First-principles data

second transition state in the aqueous oxidation of the In-As bond of In(OH)2(H2O)-AsH2 (a cluster model of InAs) by HO2⁻, 3 further explicit waters, etchant at 1 mol/L, multistep oxidation; at this point: In-As breaks; ωB97M-V/SMD//B3LYP-D4; In(central)–As(leaving) Wiberg index 0.32; partial charge on the central In from IAO population analysis 1.47 e; IAO charge on the leaving As 0.68 e
initial intermediate in aqueous-phase In–As bond breaking by H3PO4 in the InCl2(H2O)–AsH2 cluster model of InAs, 3 further explicit waters, etchant at 1 mol/L, a path on which the metal first binds the new group; at this point: with the bond whole and a new group other than water on the metal; ωB97M-V/SMD//B3LYP-D4; In(central)–As(leaving) Wiberg index 0.95; partial charge on the central In from IAO population analysis 1.02 e; IAO charge on the leaving As -0.12 e
first transition state in the aqueous cleavage of the In-As bond of In(OH)2(H2O)-AsH2 (a cluster model of InAs) by acid hydrolysis with H3O⁺, 3 further explicit waters, etchant at 1 mol/L, hydrolysis; at this point: 3 H transfers; ωB97M-V/SMD//B3LYP-D4; In(central)–As(leaving) Wiberg index 0.82; partial charge on the central In from IAO population analysis 1.43 e; IAO charge on the leaving As 0.13 e
the first intermediate in the aqueous oxidation of the In-As bond of In(OH)2(H2O)-AsH2 (a cluster model of InAs) by H2O2 with H3O⁺, 3 further explicit waters, etchant at 1 mol/L, its parts already together, multistep oxidation; at this point: with the bond whole and no new group other than water on the metal after the oxidant has split; ωB97M-V/SMD//B3LYP-D4; In(central)–As(leaving) Wiberg index 0.70; partial charge on the central In from IAO population analysis 1.42 e; IAO charge on the leaving As 0.84 e